DFT results

Task: estimate the B3LYP-D4/C-PCM result for the second intermediate (Int2) for OH⁻ attack on SiF3-GeH3 (a cluster representing SiGe) leading to Si–Ge bond rupture in water (3 further explicit waters, etchant at 1 mol/L, associative path; at this point: adduct).
Answer: Si-Ge distance (bond to the leaving group) 2.394 Å, Si-O distance (new bond) 1.683 Å and angle between the new bond and the bond to the leaving group 124 degrees

Q: What does r²SCAN+rVV10 give for the etch step HCl(g) → Cl (on 3 Y) + H (on 1 O) (HCl splitting its H-Cl bond, starting over Y and O) on bare bixbyite Y2O3(111) (1.94 nm² cell) (remark: not checked against measurements; no saddle was found)?
A: The activation barrier (from the start of the path) is 0.00 eV.

Q: What does optB86b-vdW give for a 5-layer stack of BN in Ab Ca Ac Ca Ac stacking (stacking sequence read from the bottom up, capital letters denote anions) (remark: not checked against measurements)?
A: The computed band gap is 4.25 eV.

Q: What does DFT-r2SCAN give for the Zr–vacancy pair in hcp ruthenium [P63/mmc, #194] (in the lowest-lying minimum on its diffusion path) (remark: a rival form or path lies close; the same calculation in PBEsol missed its lab check)?
A: The relaxation volume is 2.5 Å³.

Q: What does ωB97M-V/C-PCM//B3LYP-D4 give for the aqueous cleavage of the Si-O bond of Si(OSi(OH)3)(OH)2-OSi(OH)3 (a cluster model of SiO2) by F⁻ (with 3 extra explicit water molecules and 1 M etchant, via an associative route) (remark: this method missed its lab check)?
A: The Gibbs energy barrier at 25 °C (largest rise from the reactants or any minimum reached first) is 51.4 kJ/mol and the log10 of the Eyring rate per bond in s⁻¹ (25 °C, 1 mol/L of etchant) is 3.8.

Task: estimate the HSE06 on r²SCAN geometries result for a Ga atom (bonded to 4 O; 3.30 Å from the defect) at an O vacancy (charge +2; the missing O was bonded to 2 In and 1 Ga; nearest metals Ga at 2.1 Å, In at 2.5 Å, In at 2.5 Å, Ga at 2.6 Å and Ga at 3.3 Å) in InGaZnO4 (amorphous) (remark: such values missed their lab check; a learned potential made the glass).
Answer: quadrupole coupling C_Q of ⁷¹Ga -21.5 MHz

Q: What does DFT (LDA) give for wurtzite AlN with La on 16.7% of the cation sites (stress-free, one quasi-random Al40La8N48 cell) (remark: not checked against measurements)?
A: The lattice constant a is 3.224 Å and the lattice constant c is 5.147 Å.

Task: estimate the r²SCAN+rVV10 result for a full inhibitor layer of octylphosphonic acid (bound by OctPO3H2 → PC8H18O3* + ½ H2) on pristine W(110) (surface cell area 1.48 nm², 5.4 molecules nm⁻²) (remark: its electronic state is in doubt; some protons have moved).
Answer: fraction of the surface covered by the molecules' van der Waals spheres 1, diameter of the widest opening 0.2 Å and mean height of the molecules' top atoms above the surface 14.0 Å

Q: What does r²SCAN+rVV10 give for an MFM capacitor at V = 0 (film: Pca21 ZrO2 (001), both electrodes: TaC (111) with Ta termination) (8-cation-layer film, NaCl-type TaC coherently strained to it, single domain, atomically abrupt interfaces, cubic fluorite as the polarization reference) (remark: this method missed its lab check; includes any change in the interface's bonding)?
A: The change in the electron barrier on polarization switching (pointing away from the electrode minus toward it) is -0.57 eV, the change in the electron barrier on polarization switching (pointing away from the electrode minus toward it, scaled to a thick film) is -0.50 eV and the effective screening length is -0.040 Å.

Task: estimate the DFT-HSE06 result for interstitial H near the interface of amorphous HfO2 on amorphous InGa3Zn2O8 (6.0 Å into the amorphous HfO2 from interface 2, bonded to 1 O at charge +1, bonded to 2 Hf at charge -1, Fermi level at the VBM of amorphous InGa3Zn2O8, against H2 molecules) (remark: one site in one model; not converged with the cell's size; not checked against measurements).
Answer: formation energy (charge +1) -3.29 eV

Q: What does HISS give for Au at an interstitial site in beta-silicon nitride (total magnetic moment 1 μB for q = -2 and 0 μB for q = -3) (remark: one charge is never the lowest (negative U); such values missed their lab check)?
A: The relaxation energy (charge -2, from the geometry of charge -3) is 1.10 eV, the Huang Rhys factor (charge -2, from the geometry of charge -3) is 17, the effective phonon energy (charge -2, along the -2/-3 configuration coordinate) is 59 meV, the relaxation energy (charge -3, from the geometry of charge -2) is 1.20 eV, the Huang Rhys factor (charge -3, from the geometry of charge -2) is 16 and the effective phonon energy (charge -3, along the -2/-3 configuration coordinate) is 70 meV.

Task: estimate the r²SCAN with half a core hole result for an O atom (neighbours Zn at 1.92 Å (which has 4 O), In at 2.16 Å (6 O), In at 2.17 Å (6 O), In at 2.24 Å (5 O)) in amorphous oxide with a metal composition of In:Ga:Zn = 4:1:1 (non-defective cell, melt-quench realization 4, spectrum broadened by 1 eV, photon energies calibrated using the experimental ZnO peak) (remark: such values missed their lab check; a learned potential made the glass).
Answer: onset of the O K-edge absorption (where the cross-section reaches 0.25 Mb) 532.01 eV, centroid of the O K-edge absorption (over 528 to 548 eV) 538.40 eV, peak energy of the O K-edge absorption (1st of 2 peaks) 533.6 eV and peak energy of the O K-edge absorption (2nd of 2 peaks) 538.2 eV